the gas-phase dissociation Ti(OMe)4(AsH3) → Ti(OMe)4 + AsH3 was studied in r2SCAN-D4//ωB97X-D3(BJ) (remark: not checked against measurements), where its bond dissociation energy at 0 K equals 0.11 eV.
Within rev-vdW-DF2//r2SCAN+rVV10, the reaction Cr(CH3)2* + F* + Al(CH3)3(g) → Cr(CH3)3* + AlF(CH3)2(g) at a top Cr atom (originally bonded to 5 F) on CrF₃(011̄2) slab at its fivefold-coordinated site (1.27 nm² supercell) (remark: not checked against measurements; a state may be metastable; includes a rearrangement of the surface; its electronic state is in doubt) is found to have a reaction energy of the ligand's uptake of 0.93 eV.
An In atom (bonded to 6 O; 3.51 Å from the defect) at an O vacancy (charge 0; the missing O was bonded to 3 In and 1 Zn; nearest metals In at 2.0 Å, In at 2.1 Å, Zn at 2.5 Å, In at 2.7 Å and Zn at 2.9 Å) in non-crystalline In–Ga–Zn oxide with [In]:[Ga]:[Zn] = 3:1:1 was studied in HSE06 on r2SCAN geometries (remark: such values missed their lab check, which had only other elements; a learned potential made the glass; it may ionize in a larger cell), where its quadrupole coupling C_Q of ¹¹⁵In equals -127 MHz.
Ag(C₂H₄NO₂)₂⁻ (aq) (distorted T-shaped, singlet, ligand bound by 2 amine N and 1 carboxyl O; ligand, in any protonation state: glycinate) was studied in ωB97M-V/SMD//B3LYP-D4 with no outer waters, where its intrinsic atomic orbital charge on Ag equals 0.64 e, its mean intrinsic atomic orbital charge per glycinate ligand equals -0.82 e and its intrinsic atomic orbital charge on the most positive H equals 0.332 e.
Within HSE06 on r2SCAN geometries, amorphous Ga-Zn oxide (Ga:Zn = 1:1) (defect-free) (remark: such values missed their lab check; a learned potential made the glass) is found to have a mean size of the quadrupole coupling C_Q of ⁶⁷Zn (highest of 8 quenched samples) of 24.0 MHz, a scatter (1σ) of the mean size of the quadrupole coupling C_Q of ⁶⁷Zn (over 8 quenched samples) of 1.2 MHz, a mean size of the quadrupole coupling C_Q of ⁷¹Ga (mean over 8 quenched samples) of 16.4 MHz, a mean size of the quadrupole coupling C_Q of ⁷¹Ga (lowest of 8 quenched samples) of 14.5 MHz, a mean size of the quadrupole coupling C_Q of ⁷¹Ga (highest of 8 quenched samples) of 17.5 MHz and a scatter (1σ) of the mean size of the quadrupole coupling C_Q of ⁷¹Ga (over 8 quenched samples) of 1.0 MHz.
Within r2SCAN with semicore states, a Zn atom (bonded to 4 O at 1.93 to 2.03 Å) in amorphous ternary oxide containing indium and zinc in a mole ratio of 1 to 5 (undefected host, quenched structure no. 3) (remark: such values missed their lab check; a learned potential made the glass) is found to have a quadrupole coupling C_Q of ⁶⁷Zn of 14.9 MHz.
Within r2SCAN+rVV10, the reaction H(g) + SiH3* → SiH2* + H2(g) (abstraction by a radical) at a surface Si atom on 4H-SiC(0001) with all other sites capped by H (H adsorbed on a neighbouring Si atom, 0.98 nm² slab cell) (remark: not checked against measurements) is found to have an adsorption energy before reaction (negative if bound) of 0.00 eV, a reaction energy (from the separated reactants to the separated products) of -0.92 eV, a reaction energy (from the separated reactants to the adsorbed products, before desorption) of -0.95 eV and a desorption energy of the gaseous product of 0.03 eV.
An O atom (bonded to 3 Ga; 3.22 Å from the defect) at an O vacancy holding one H (charge -1; as H on metal; the missing O was bonded to 3 Ga; nearest metals Ga at 1.7 Å, Ga at 1.7 Å, Ga at 2.0 Å, Ga at 3.3 Å and Ga at 3.3 Å) in amorphous Ga2O3 was studied in HSE06 on r2SCAN geometries (remark: such values missed their lab check; a learned potential made the glass; metals trap two of the electrons), where its quadrupole coupling C_Q of ¹⁷O equals 4.17 MHz.
Y replacing Ti in TiN (space group Fm3̄m) (element-rich limits at μi = μi(pure element) or where a vacancy formation energy reaches zero, other compounds neglected) was studied in r2SCAN (remark: not checked against measurements), where its solution energy (Ti-rich, Y from bulk Y) equals 0.68 eV and its solution energy (N-rich, Y from bulk Y) equals -1.54 eV.
Al–O bond cleavage in Al(OH)F(H₂O)-OAl(OH)₂(H₂O) (a cluster model of Al₂O₃) by HF in aqueous solution (3 extra explicit H2O, [etchant] = 1 M, incoming ligand coordinates to the metal first) was studied in PBE0-D3(BJ)/SMD//B3LYP-D4 (remark: this method missed its lab check; the change with temperature is unreliable; the metal has fewer neighbors than in many solids, so may react far more easily than its film; the metal may hold too few waters; ωB97M-V's barriers on metals are below measured ones; forms with a further bridge, which can be much lower, were left out), where its log10 of the Eyring rate per bond in s⁻¹ (80 °C, 1 mol/L of etchant) equals 5.7.
An N atom (in H3N2; bonded to 2 H and N, and to In of the surface) of the adsorbed product of the step OH* + N2H4 → NHNH2* + H2O on bixbyite (Ia-3) In₂O₃ with a hydroxylated (111) face carrying bridging OH at an areal density of 3.4 nm⁻² (adsorbate coverage of 0.56 per nm²) was studied in r2SCAN on r2SCAN+rVV10 geometries (remark: the product may have lower forms), where its Bader charge of N (ground state) equals -0.82 e, its Bader charge of N (with the core hole, counting its charge) equals -0.96 e and its adsorbate's gain of Bader electrons with the core hole (which overstates the charge transfer) equals 0.31.
Within r2SCAN+rVV10, the reaction O-H* + O-AlEt2* → (O)2AlEt* + C2H6 (later ligand exchange; following O-H* + AlEt3 → O-AlEt2* + C2H6; the grafted Al is bonded to one O and one OH of the surface) on hydroxylated hexagonal La₂O₃(0001) at a coverage of 10.0 OH per nm² (1.20 nm² supercell) (remark: other bonds change too) is found to have a zero-point correction to the activation barrier of -0.10 eV.
Within optB88-vdW on rev-vdW-DF2 geometries, an ordered monolayer of the carboxylic acid C19H38O2 (R-COOH → RCOO* + ½ H2, R = octadecyl) on bare Co(0001) (3.81 molecules per nm², 1 per cell) (remark: not checked against measurements) is found to have a reaction energy per molecule (from the uncoated surface and the gas, negative if favourable) of -3.18 eV.
The reaction YCl3(THF)* + 3 H* (on O) → Y vacancy holding 3 H + YCl3(THF)(g) at a top Y atom (originally bonded to 5 O) on clean bixbyite Y₂O₃(111) (1.94 nm² supercell) was studied in HSE06-D3(BJ)//r2SCAN+rVV10 (remark: not checked against measurements; a state may be metastable), where its desorption energy of the etch product equals 6.75 eV.
the gas-phase abstraction B(CH3)3 + Br → B(CH2)(CH3)2 + HBr was studied in ωB97M-V//ωB97X-D3(BJ), where its Eckart tunneling factor at the highest transition state (100 °C) equals 1, its Eckart tunneling factor at the highest transition state (200 °C) equals 1, its Eckart tunneling factor at the highest transition state (300 °C) equals 1 and its Eckart tunneling factor at the highest transition state (400 °C) equals 1.
Within r2SCAN+rVV10, the etch step (*Ge)(*Si)GeF2 + HF(g) → (*Ge)GeF3 + *SiH (HF breaking the Ge-Si back bond; once the site has reacted with 1 HF) on H-terminated Si₀.₅Ge₀.₅(100)-(2×1) with one H per dimer atom (Ge site (starting bonds F 1.75, F 1.77, Si 2.39, Ge 2.43 Å) whose 2.39 Å bond is broken, cell area 1.22 nm²) (remark: this method missed its lab check on barriers; one random arrangement of the alloy) is found to have an activation barrier (from the adsorbed state) of 1.87 eV, a transition-state energy (relative to the separated reactants) of 1.43 eV and a reverse barrier of 1.72 eV.